First-principles data

[r²SCAN] orthorhombic YP₅O₁₄: electron DOS mass m_de = 0.56 m_0, effective density of states at the conduction band edge at 300 K = 1.1e+19 per cm³, ΔE to next CB = 0.55 eV, hole mass = 14 m_0, density-of-states mass m_d* for holes = 9.3 m_0, effective density of states at the valence band edge at 300 K = 7.1e+20 per cm³
[r²SCAN] tetragonal ordered Mg₂Sn₀.₅Ge₀.₅ (P4/mmm): electron DOS mass m_de = 0.20 m_0, effective density of states at the conduction band edge at 300 K = 2.2e+18 per cm³, ΔE to next CB = 0.17 eV, hole mass = 0.30 m_0, density-of-states mass m_d* for holes = 1.1 m_0, effective density of states at the valence band edge at 300 K = 2.7e+19 per cm³
[r²SCAN+rVV10] monoclinic KIn₂PaCl₈ (P2/m): electron DOS mass m_de = 24 m_0, effective density of states at the conduction band edge at 300 K = 3e+21 per cm³, ΔE to next CB = 0.19 eV, hole mass = 5.6 m_0, density-of-states mass m_d* for holes = 7.4 m_0, effective density of states at the valence band edge at 300 K = 5.1e+20 per cm³
[r²SCAN+rVV10] monoclinic C₁₂H₈Br₂N₂O₂ (P2₁/c): electron DOS mass m_de = 12 m_0, effective density of states at the conduction band edge at 300 K = 9.8e+20 per cm³, ΔE to next CB = 0.00 eV, hole mass = 5.9 m_0, density-of-states mass m_d* for holes = 8.6 m_0, effective density of states at the valence band edge at 300 K = 6.4e+20 per cm³
[r²SCAN+U+rVV10] monoclinic Sr₂MnSnCl₈ (P2/m): electron DOS mass m_de = 2.3 m_0, effective density of states at the conduction band edge at 300 K = 8.7e+19 per cm³, separation between the lowest conduction band and the next one of the same spin = 0.21 eV, hole mass = 1.5 m_0, density-of-states mass m_d* for holes = 1.8 m_0, effective density of states at the valence band edge at 300 K = 5.9e+19 per cm³
[r²SCAN] monoclinic Na₃BiCd₂O₆ (C2/m): electron DOS mass m_de = 0.34 m_0, effective density of states at the conduction band edge at 300 K = 5e+18 per cm³, ΔE to next CB = 3.45 eV, hole mass = 5.4 m_0, density-of-states mass m_d* for holes = 11 m_0, effective density of states at the valence band edge at 300 K = 9.2e+20 per cm³
[r²SCAN] RbLiS (P4/nmm): electron DOS mass m_de = 0.36 m_0, effective density of states at the conduction band edge at 300 K = 5.4e+18 per cm³, ΔE to next CB = 0.44 eV, hole mass = 1.6 m_0, density-of-states mass m_d* for holes = 3.3 m_0, effective density of states at the valence band edge at 300 K = 1.5e+20 per cm³
[r²SCAN] monoclinic Pb₂Cd₃(SeO₃)₄I₂ (P2/c): electron DOS mass m_de = 0.54 m_0, effective density of states at the conduction band edge at 300 K = 1e+19 per cm³, ΔE to next CB = 0.32 eV, hole mass = 4.1 m_0, density-of-states mass m_d* for holes = 5.5 m_0, effective density of states at the valence band edge at 300 K = 3.2e+20 per cm³
[r²SCAN+rVV10] RbAgScBr5 (C2/c): electron DOS mass m_de = 1.4 m_0, effective density of states at the conduction band edge at 300 K = 4.3e+19 per cm³, ΔE to next CB = 0.18 eV, hole mass = 1.8 m_0, density-of-states mass m_d* for holes = 1.6 m_0, effective density of states at the valence band edge at 300 K = 5.3e+19 per cm³
[r²SCAN] CePH (P63/mmc): electron DOS mass m_de = 2.1 m_0, effective density of states at the conduction band edge at 300 K = 7.5e+19 per cm³, ΔE to next CB = 0.19 eV, hole mass = 1.0 m_0, density-of-states mass m_d* for holes = 0.96 m_0, effective density of states at the valence band edge at 300 K = 2.3e+19 per cm³
[r²SCAN+rVV10] monoclinic Na₂MgThTe₄ (P2/m): electron DOS mass m_de = 1.2 m_0, effective density of states at the conduction band edge at 300 K = 3.3e+19 per cm³, ΔE to next CB = 1.00 eV, hole mass = 0.89 m_0, density-of-states mass m_d* for holes = 1.8 m_0, effective density of states at the valence band edge at 300 K = 6e+19 per cm³
[r²SCAN+rVV10] trigonal Rb₃AgHg₂Cl₈ (P-3m1): electron DOS mass m_de = 0.47 m_0, effective density of states at the conduction band edge at 300 K = 8e+18 per cm³, ΔE to next CB = 0.87 eV, hole mass = 2.3 m_0, density-of-states mass m_d* for holes = 10 m_0, effective density of states at the valence band edge at 300 K = 8.5e+20 per cm³
[r²SCAN+rVV10] tetragonal K₂PCl₅ (I4mm): electron DOS mass m_de = 1.8 m_0, effective density of states at the conduction band edge at 300 K = 6.2e+19 per cm³, ΔE to next CB = 0.94 eV, hole mass = 2.1 m_0, density-of-states mass m_d* for holes = 5.7 m_0, effective density of states at the valence band edge at 300 K = 3.4e+20 per cm³
[r²SCAN] orthorhombic K₂TlNpO₅ (Immm): electron DOS mass m_de = 20 m_0, effective density of states at the conduction band edge at 300 K = 2.2e+21 per cm³, ΔE to next CB = 0.55 eV, hole mass = 1.4 m_0, density-of-states mass m_d* for holes = 3.1 m_0, effective density of states at the valence band edge at 300 K = 1.4e+20 per cm³
[r²SCAN+rVV10] orthorhombic Ba₁₁InSb₉ (Iba2): electron DOS mass m_de = 3.5 m_0, effective density of states at the conduction band edge at 300 K = 1.7e+20 per cm³, ΔE to next CB = 0.00 eV, hole mass = 0.40 m_0, density-of-states mass m_d* for holes = 0.40 m_0, effective density of states at the valence band edge at 300 K = 6.4e+18 per cm³
[r²SCAN+rVV10] HgCd2S3 (Cc): electron DOS mass m_de = 0.11 m_0, effective density of states at the conduction band edge at 300 K = 9.2e+17 per cm³, ΔE to next CB = 1.73 eV, hole mass = 0.82 m_0, density-of-states mass m_d* for holes = 1.9 m_0, effective density of states at the valence band edge at 300 K = 6.7e+19 per cm³